[Stillinger-Weber (force field)] Zn3CdSe4 [Amm2]: energy of mixing from ZnSe and CdSe in the P42/mnm structure = 12.38 meV/atom